Computed values

Within DFT-r2SCAN, Ti<sub>2</sub>Mo<sub>4</sub>ZnSnC<sub>4</sub> [P-6m2] is found to have a cell volume per atom of 13 Å^3/atom.